Simulation summary

| Formula | Space group | Case | Theory | Remark | Result |
|---|---|---|---|---|---|
| NiAuSn6 | C2/m | - | OFR2 | doubtful | electronic DOS in a window of about ±0.4 eV centered on the Fermi energy 0.483 states/eV per atom |
| RuIrCuAl | P4mm | Ag substituting for Cu, 1 in 8 | vdW-DF-cx | - | electronic DOS in a window of about ±0.4 eV centered on the Fermi energy 0.734 states/eV per atom |
| Nb2VSi2 | P4/mbm | neutral vacant Nb site, calculated in a cell of 30 atoms | AM05 | - | electronic DOS in a window of about ±0.4 eV centered on the Fermi energy 0.633 states/eV per atom |
| ScRhCu2 | P4/mmm | neutral Rh-on-Cu antisite defect, calculated in a cell of 32 atoms | HSE12s | - | electronic DOS in a window of about ±0.4 eV centered on the Fermi energy 0.146 states/eV per atom |
| Ti3TaCo8 | R3m | neutral vacant Co site (site 4 of 4), calculated in a cell of 36 atoms | r2SCAN meta-GGA | doubtful | electronic DOS in a window of about ±0.4 eV centered on the Fermi energy 1.161 states/eV per atom; spin polarization around the Fermi energy -24.08 %; total spin moment per cell 23.36 μ_B; maximum local spin moment 1.606 μ_B |
| cubic iron(II,III) oxide | - | substitutional Si on the O site, 6.25% Si-doped | MS1 | - | electronic DOS in a window of about ±0.4 eV centered on the Fermi energy 0.388 states/eV per atom; spin polarization around the Fermi energy -75.13 %; total spin moment per cell 44.05 μ_B; maximum local spin moment 4.045 μ_B |
| SrHf3N4 | P63/mmc | P substituting for N (6-fold site), 1 in 24 | r2SCAN meta-GGA | - | electronic DOS in a window of about ±0.4 eV centered on the Fermi energy 0.230 states/eV per atom |
| Mg2Au2Ag | P4/mbm | neutral Au vacancy, 30-atom cell | HSE03 | - | electronic DOS in a window of about ±0.4 eV centered on the Fermi energy 0.285 states/eV per atom |
| AgAl7 | R-3m | neutral Al self-interstitial, calculated in a cell of 32 atoms | HSE06 hybrid DFT | - | electronic DOS in a window of about ±0.4 eV centered on the Fermi energy 0.290 states/eV per atom |
| Zr6Sn2O | P4/mnc | - | rev-vdW-DF2 | - | electronic DOS in a window of about ±0.4 eV centered on the Fermi energy 0.701 states/eV per atom |
| TaMnIrRh | I-4m2 | - | GAM | - | electronic DOS in a window of about ±0.4 eV centered on the Fermi energy 0.777 states/eV per atom; maximum local spin moment 3.479 μ_B |
| Zr6Pb2O | P4/mnc | neutral vacant Pb site, calculated in a cell of 36 atoms | GGA-PBEsol | - | electronic DOS in a window of about ±0.4 eV centered on the Fermi energy 0.842 states/eV per atom |
| Ir3RhAl6 | P3m1 | - | HSE06 hybrid DFT | - | electronic DOS in a window of about ±0.4 eV centered on the Fermi energy 0.394 states/eV per atom |
| TiPd7 | C2/m | substitutional Au on the Pd site (next to 12 Pd), 1 in every 28 substituted | r2SCAN meta-GGA | - | electronic DOS in a window of about ±0.4 eV centered on the Fermi energy 0.770 states/eV per atom |
| Pt4Pd4Bi | I4/mmm | - | r²SCAN+SOC | - | electronic DOS in a window of about ±0.4 eV centered on the Fermi energy 0.907 states/eV per atom |
| Zr2MnZn | P4/mmm | - | HSE06 hybrid DFT | - | electronic DOS in a window of about ±0.4 eV centered on the Fermi energy 0.566 states/eV per atom |